With r²SCAN, we obtain for rhombohedral ordered In₀.₅Ga₁.₅NSb [R3m] a lattice constant a of 3.837 Å and a lattice constant c of 38.75 Å.

With SevenNet-0 (machine-learned potential), we obtain for triclinic ordered Li₂TlAlSe₂.₅S₁.₅ [P1] a formation energy of -0.90 eV per atom.

With r²SCAN+rVV10, we obtain for a lead substitutional on germanium (site 1 of 2) in trigonal palladium germanide (Pd₂Ge) [P31m] (sublattice concentration 1/9) a substitution energy of 1.62 eV.

With r²SCAN+D3(BJ)-ATM, we obtain for the (001) surface of tetragonal yttrium zirconium nitride (YZr₄N₄) [I4/m] (d_slab = 9.1 Å) a work function of 2.40 eV.